DFT results

Task: estimate the AM05 result for CuRh2Pt (space group I4/mmm) (on the lattice of IrRh2Pt).
Answer: average DOS within approximately ±0.2 eV of the Fermi level 1.117 states/eV per atom and mean Fermi velocity ⟨v<sub>F</sub>⟩ 2.656 10⁵ m/s

Q: What does DFT-HSE06 give for TiIrBi (space group F-43m, no. 216) (at 2 GPa)?
A: The lowest zone-center optical phonon frequency (negative if imaginary) is 173.2 cm⁻¹.

Task: estimate the DFT-HSE06 result for Cu<sub>4</sub>SeO (space group P-43m, no. 215) (remark: doubtful: the cell and its end members may not have kept one structure).
Answer: Cu<sub>2</sub>O–Cu<sub>2</sub>Se mixing energy (Pn-3m endmembers as reference) -1.390 meV atom⁻¹

Task: estimate the TPSS result for Ti<sub>2</sub>AgAl<sub>3</sub> (space group Cmmm, no. 65) (+1.5% biaxial strain in the (010) plane).
Answer: average DOS within approximately ±0.2 eV of the Fermi level 0.515 states/eV per atom

Task: estimate the DFT-r2SCAN result for Cu<sub>2</sub>ZnSiS<sub>4</sub> (space group Pc, no. 7) (+2% uniaxial strain along [100], other dimensions held).
Answer: average nearest-neighbor distance ⟨d<sub>NN</sub>⟩ 2.215 angstrom, minimum first-shell distance around Zn 2.334 angstrom and longest Zn bond length in the first coordination shell 2.369 angstrom

Q: What does r2SCAN+rVV10 give for AlNbO<sub>4</sub> (space group P2/c, no. 13) (+1% biaxial strain in the (100) plane)?
A: The computed direct band gap is 3.678 eV.

Task: estimate the BEEF-vdW result for TaCo3S4 (space group P-43m) (remark: not the ground state).
Answer: magnetization M 0.75 μB/atom

Task: estimate the DFT (LDA) result for CdHgZnSe3 (space group Imm2).
Answer: formation enthalpy -0.46 eV/atom

Q: What does DFT-PBEsol give for TaZnPtNi (space group I-4m2, no. 119) (remark: without LO-TO splitting)?
A: The top zone-centre optical mode is 217 cm⁻¹.

Q: What does WC give for elpasolite Cs<sub>2</sub>LiYBr<sub>6</sub>?
A: The computed energy band gap is 3.93 eV.
In the lab, it shows a band gap of 5.7 eV.

Q: What does r2SCAN+D3(BJ) give for InGaBi<sub>2</sub>S<sub>2</sub> (space group Cm, no. 8) (+1.12% shear strain between [001] and [010]) (remark: without LO-TO splitting)?
A: The top zone-centre optical mode is 293 cm⁻¹.

Task: estimate the DFT-r2SCAN result for Si<sub>2</sub>GeC (space group P-4m2, no. 115) (remark: doubtful: the cell and its end members may not have kept one structure).
Answer: SiC–SiGe mixing energy (F-43m endmembers as reference) 453.5 meV atom⁻¹

Task: estimate the DFT-HSE06 result for FeMn2Pt2Ni4 (space group Immm) (remark: not the ground state; doubtful: it relaxed to a cell whose proportions differ from the given one's by over 8%).
Answer: average DOS within approximately ±0.4 eV of the Fermi level 0.270 states/eV per atom, spin polarization near the Fermi level -19.39 % and maximum site-projected spin moment 4.110 μ_B

Task: estimate the DFT-r2SCAN result for SrLaAl<sub>2</sub>Si<sub>2</sub> (space group P-3m1, no. 164) (remark: doubtful).
Answer: free-carrier plasma energy in the ab plane 3.370 eV

Q: What does PET-OMat-S (machine-learned potential) give for TaTiSi (space group Fmmm, no. 69) (remark: without LO-TO splitting)?
A: The top zone-centre optical mode is 430 cm⁻¹.

Q: What does DFT-PBEsol give for Ti3WPd2 (space group Cmmm) (at 1.5 GPa)?
A: The average DOS within approximately ±0.2 eV of the Fermi level is 0.933 states/eV per atom.

Task: estimate the r2SCAN+D3(BJ) result for Te2Se (space group P63mc) (at 6 GPa).
Answer: a 3.928 angstrom, lattice parameter c 11.93 angstrom, mass per unit volume 6.962 g/cm3, average nearest-neighbor distance ⟨d<sub>NN</sub>⟩ 2.860 angstrom, minimum first-shell distance around Se 2.812 angstrom and longest Se bond length in the first coordination shell 2.812 angstrom

Task: estimate the rVV10 result for ZnSiSO<sub>2</sub> (space group Pmc2<sub>1</sub>, no. 26) (at 4 GPa).
Answer: lowest zone-center optical phonon frequency (negative if imaginary) 79.68 cm⁻¹

Task: estimate the DFT-HSE06 result for WIr<sub>4</sub>Al<sub>5</sub> (space group P4/mmm, no. 123).
Answer: formation enthalpy -0.88 eV/atom

Task: estimate the N12 result for LiCdIrH<sub>6</sub> (space group F-43m, no. 216).
Answer: formation enthalpy -0.10 eV/atom

Task: estimate the DFT-PBEsol result for CuAu-I ordered InGaAs<sub>2</sub>.
Answer: lowest zone-center optical phonon frequency (negative if imaginary) 57.84 cm⁻¹, average κ<sub>L</sub> at 300 K 18.09 W/mK, κ<sub>L</sub> perpendicular to c at 300 K 18.44 W/mK, lattice thermal conductivity in the c direction at 300 K 17.38 W/mK and κ<sub>l</sub>,avg (300 K, no isotope scattering) 18.17 W/mK
Experiment gives In0.5Ga0.5As (alloy, F-43m) a thermal conductivity of 0.05 W/(cm K), or 5 W/(m K) (polycrystal, lattice part, minimum of the alloy series).

Q: What does SevenNet-l3i5 (machine-learned potential) give for ZrPbO4 (space group I-4m2)?
A: The ω<sub>max</sub>(Γ) of the simulation cell is 725.7 cm⁻¹.

Task: estimate the AFQMC result for CuAgN2C2O2 (space group C2/m).
Answer: energy of cohesion 4.177 eV/atom

Task: estimate the PET-OMat-S (machine-learned potential) result for HfIrSn (space group F-43m, no. 216).
Answer: formation enthalpy -0.68 eV/atom

Q: What does DFT-r2SCAN give for Ta2Nb2CN (space group P3m1) (-1% biaxial strain in the (11-20) plane)?
A: The lowest zone-center optical phonon frequency (negative if imaginary) is 73.47 cm⁻¹.

Q: What does DFT-r2SCAN give for Ba<sub>4</sub>As<sub>2</sub>HBr (space group R-3m, no. 166) (-1.5% biaxial strain in the (0001) plane)?
A: The volume is 35.2 Å3/atom.

Task: estimate the DFT-PBEsol result for Co<sub>4</sub>Al<sub>3</sub>Si (space group P4/mmm, no. 123).
Answer: mass per unit volume 6.481 g/cm3, average nearest-neighbor distance ⟨d<sub>NN</sub>⟩ 2.405 angstrom, a 2.794 angstrom, lattice parameter c 11.31 angstrom and avg. NN distance at the Si site (8 neighbors) 2.362 angstrom

Task: estimate the MACE-MPA-0 (machine-learned potential) result for Cs<sub>2</sub>Ge<sub>2</sub>O<sub>3</sub> (space group R-3m, no. 166).
Answer: lowest zone-center optical phonon frequency (negative if imaginary) -56.16 cm⁻¹

Task: estimate the r2SCAN+SOC result for BaCaIr<sub>2</sub>Ge<sub>6</sub> (space group Amm2, no. 38) (at 6 GPa).
Answer: volume 19.3 Å3/atom

Q: What does DFT-PBEsol give for Sn5Ge4Si (space group Imm2)?
A: The formation enthalpy is 0.07 eV/atom.

Q: What does DFT-r2SCAN give for InAlWO6 (space group P-31c) (+1% biaxial strain in the (0001) plane)?
A: The lattice strain perpendicular to the (0001) planes is -0.966 %.

Task: estimate the vdW-DF-cx result for CrFeCoSi (space group F-43m, no. 216).
Answer: average DOS within approximately ±0.2 eV of the Fermi level 0.760 states/eV per atom, mean Fermi velocity ⟨v<sub>F</sub>⟩ 1.420 10⁵ m/s, spin polarization near the Fermi level 99.06 % and maximum site-projected spin moment 1.615 μ_B